First-principles data

[RPBE ΔSCF on r2SCAN+rVV10 geometries] bare cubic TaN(100), distorted, surface Ta atom (bonded to 5 N and H, and to C of the adsorbate; 0.7 Å below the adsorbate-free surface's top heavy atom) beside intact adsorbed SiMe3(NHSiMe3), coverage 0.65 per nm² (remark: its lab check passed, but had no case like this; the thin slab distorts; the surface is metastable, as it has a lower form; the slab is probably too thin, so it may be 0.4 eV off; its calibration, in a metal, may not carry over; at best metastable, as a reacted form is lower): core-level Ta 4f7/2 binding energy (from the Fermi level, calibrated to one measured line) = 23.73 eV